| crystal | space group | case | method | remark | result |
|---|---|---|---|---|---|
| Sn3Si3N8 | P-6 | neutral N vacancy (next to 1 Si), 28-atom cell | LDA | doubtful | M<sub>tot</sub> per cell 0.341 μ_B; max. atomic spin moment m<sub>s</sub> 0.123 μ_B |
| Sc | - | thin film exposing the (111) face, ≈8-Å-thick layer | r2SCAN | - | length of lattice vector a 3.289 Å; nearest-neighbor distance averaged over all atoms 3.253 Å; vertical height h between the lowest and highest atoms 5.284 Å |
| HfSnS<sub>4</sub> | Imma, orthorhombic | - | MACE-MPA-0 (machine-learned potential) | - | average volume per atom 23.9 Å3/atom |
| zinc-blende SiGe | - | - | PET-OMat-S (machine-learned potential) | - | ΔE<sub>f</sub> 0.03 eV/atom |